First-principles data

CuSnSb2 [R3m] by PBEsol => V/N 29 Å³/atom
ordered K0.5Na0.5H [P4/mmm], sheared by +1.5% between the [110] and [001] axes by RPBE+D3 => lowest zone-centre optic mode frequency (negative when imaginary) -134.3 1/cm
AgHgIn6 [P-6m2], -1% biaxial strain parallel to (0001) by PET-MAD-S 1.6 (machine-learned potential) (remark: doubtful: it relaxed to a cell whose proportions differ from the given one's by over 8%) => V/N 24 Å³/atom
Ga2PCl [P-6m2] by GLLB-SC => hole eff. mass (directional harmonic avg.) 2.057 mₑ
AlB2N3 [Amm2], at 3 GPa by HSE06@PBE => calculated lowest direct band-gap energy E_dir 3.722 eV
Os [P63/mmc], +3% biaxial strain in the (11-20) plane, other dimensions held by PBE => density of states within about 0.2 eV of the Fermi energy 0.678 states/eV per atom, average Fermi velocity 7.178 10⁵ m/s, total energy per atom referenced to zero strain 72.64 meV atom⁻¹, ⟨σ_∥⟩ (tension positive) 25.12 GPa
MnPt5Ni6 [P4/mmm], +1% biaxial strain in the (001) plane by r2SCAN => calculated band gap 0.0 eV
ordered Hg0.5Zn0.5Se [P6_3mc], using the HgZnS2 cell parameters by PBEsol+D3(BJ) (remark: doubtful: the gap is so narrow that the bands may be crossed or inverted) => calculated band gap 0.1 eV
Mg2PtZn [P4/mmm] by PBEsol (remark: doubtful) => average Fermi velocity 9.282 10⁵ m/s
Ca2Hg3Sn [R-3m] by SevenNet-0 (machine-learned potential) => elastic stiffness constant C44 6.93 GPa
GeAs2S2Te2 [I-4m2] by PBEsol => density of states within about 0.2 eV of the Fermi energy 0.323 states/eV per atom
LaScO3 [P3m1] by LDA => CBM effective mass 1.01 mₑ
AgCuIn [P3m1] by SevenNet-l3i5 (machine-learned potential) (remark: without LO-TO splitting) => ω_max(Γ) 158 1/cm
Hf2TiSe6 [P-3m1], +2.4% biaxial strain in the (11-20) plane, other dimensions held by PBEsol (remark: doubtful) => density of states within about 0.2 eV of the Fermi energy 0.128 states/eV per atom
TaVN2 [P-6], at 1.5 GPa by PBE => change in cell volume -0.522 %
Ba3ZrSn2O9 [Pmmm], on the lattice of Ba3ZrTi2O9 by PBE => mean distance to the closest neighbouring atom 2.212 Å, avg. NN distance at the Sn site (5 neighbors) 2.046 Å